Simulation summary

| compound | system | theory | remark | lower bound on log10 of the ratio of the uptake rate on H-terminated Si to that on Si3N4 at 250 °C | lower bound on log10 of the ratio of the uptake rate on H-terminated Si to that on Si3N4 at 400 °C | lower bound on log10 of the ratio of the uptake rate on H-terminated Si to that on Si3N4 at 550 °C | upper limit of the log10 uptake rate ratio, H-terminated Si vs. Si3N4, at 250 °C | upper limit of the log10 uptake rate ratio, H-terminated Si vs. Si3N4, at 400 °C | upper limit of the log10 uptake rate ratio, H-terminated Si vs. Si3N4, at 550 °C |
|---|---|---|---|---|---|---|---|---|---|
| Si(100)-(2×1), with one H on each dimer atom versus amorphous Si3N4 with 4.3 NH2 and 4.3 NH per nm² | initial uptake of Si2Cl6 with no inhibitor, precursor at 10 Pa | transition-state theory on ωB97M-V//r2SCAN+rVV10 (no better than guessing on published processes) | r2SCAN+rVV10 missed its lab check on sticking probabilities; first steps on ideal surfaces, not a film's selectivity; one patch of a glass that a learned potential made; the limits are for a further step that takes 1 s or no time; the slab has a lower form; this approach missed its lab check on selectivity | -17.5 | -13.2 | -10.5 | -14.2 | -10.6 | -8.4 |